Computed values

Calculations on threefold vacancy beside Sn and Sr in HfO2, 5 nm on 2.6 nm of SiO2 with r2SCAN (Freysoldt) yield a binding energy of 2.80 eV, a memory window of 4.47 V, a log10 of the retention time in s of 5.73 and a log10 of the erase time in s of -0.582.